Simulation summary

GaTi3N2 [P63/mmc], (10-11)-oriented surface
functional: r2SCAN meta-GGA
surface formation energy: 1.9 J/m²

Cs2CdGeTe4 [Fddd]
functional: r2SCAN+rVV10
shear modulus: 6 GPa
modulus of elasticity: 16 GPa

stage-1 LiC6, spin-orbit: if heavy
functional: phonons alone in r2SCAN, at 300 K
electron-phonon resistivity ρe-ph at T = 300 K: 3.26 μΩ-cm
conduction-electron mean free path at 300 K calculated with r2SCAN plus any correction for spin-orbit interaction: 40.3 nm
expt.: resistivity 10 μΩ cm (along a, 298 K, conductivity, stage 1 intercalated graphite)

ZnSb2 [Pna21]
functional: r2SCAN+rVV10
mass density: 5.58 g/cm³
decomposition energy (negative if stable): 11 meV/atom
cohesive energy: 2.47 eV atom⁻¹